Simulation summary

* BeAg2TiSe4 in I-42m, tetragonal: r²SCAN mh* (harmonic average over directions) 1.817 m₀
* Cd4HgZnSe6 in P3m1, trigonal: DFT-LDA mean atomic volume 27 Å3/atom
* Ti2Co3Al in P4/mmm, tetragonal: PBEsol+SOC density of states within about 0.2 eV of the Fermi energy 0.772 states/eV per atom, highest spin magnetic moment among all atomic sites 0.875 μ_B, maximum absolute local orbital moment 0.028 μ_B
* Zn4TeSe3 in P-43m, cubic: PET-MAD-S 1.6 (machine-learned potential) K0 56 GPa